Calculated properties

Calculations on a Br atom (bonded to H, and to Hf of the surface) of intact adsorbed HBr on (001) facet of monoclinic-phase HfO2, fluorinated to 7.6 bridging F per nm² (coverage 0.95 per nm²) with r²SCAN on r²SCAN+rVV10 geometries (remark: one of several forms of this termination; the surface is metastable, as it has a lower form; at best metastable, as a reacted form is lower) yield a ground-state Bader charge of Br of -0.15 e, a Bader charge of Br with the core hole (hole charge included) of 0.39 e and a gain in QTAIM electron population of the adsorbate due to the core hole (exaggerates the charge transfer) of 0.16.
Calculations on a Br atom (in Br3Zr; bonded to Zr, and to Zr of the surface; accepting an H bond from O) of the adsorbed product of the step O-H* + ZrBr4 → O-ZrBr3* + HBr on hydroxylated monoclinic ZrO2(-111), with 4.5 bridging OH per nm² (coverage 0.75 per nm²) with r²SCAN on r²SCAN+rVV10 geometries (remark: the product may have lower forms) yield a ground-state Bader charge of Br of -0.64 e, a Bader charge of Br with the core hole (hole charge included) of 0.06 e and a gain in QTAIM electron population of the adsorbate due to the core hole (exaggerates the charge transfer) of 0.24.
With r²SCAN on r²SCAN+rVV10 geometries, we obtain for a surface Br atom (bonded to In of the adsorbate; 3.0 Å above the adsorbate-free surface's top heavy atom) beside reacted InMe3 (split into C2H6BrIn (with Br from the slab, with no bond to the surface) and CH3 (on Si)) on silicon (100) surface in the 2×1 reconstruction with one bromine atom bonded to each dimer atom (coverage 0.85 per nm²) (remark: other products may be lower) a ground-state Bader charge of Br of -0.62 e and a Bader charge of Br with the core hole (hole charge included) of 0.10 e.
Calculations on a Br atom (in BrSi; bonded to Si) of reacted SiBr4 (split into BrSi (on Mo) and 3 × Br (on Mo)) on clean (110) surface of molybdenum (coverage 0.89 per nm²) with r²SCAN on r²SCAN+rVV10 geometries (remark: other products may be lower; a charge-transfer final state, so the main line may lie higher) yield a Bader charge of Br with the core hole (hole charge included) of -0.05 e and a gain in QTAIM electron population of the adsorbate due to the core hole (exaggerates the charge transfer) of 0.88.